DFT results

| compound | symmetry | theory | bulk modulus B [GPa] |
|---|---|---|---|
| Cu3InTe2I2 | P-4m2 | r²SCAN | 45 |